Simulation summary

| formula | case | method | remark | Hirshfeld spin population of Nb, N↑ − N↓ [μ_B] | net magnetic moment (spin) [μ_B] |
|---|---|---|---|---|---|
| Nb single atom + V_S(top) + V_S(bottom), nearest pair, in free-standing 1T-TiS2 monolayer | adatom at its binding site | r2SCAN+rVV10 | the spin state depends on the k-mesh | 0.16 | 0.02 |